First-principles data

cubic ETO, +2.4% biaxial strain in the (110) plane, other dimensions held by DFT (PBEsol) -> calculated electronic band gap 0.00 eV
orthorhombic Hf2O8TiZr (Pmm2), +3% uniaxial strain along [100] by DFT (PBE) -> V/N 13.8 A^3/atom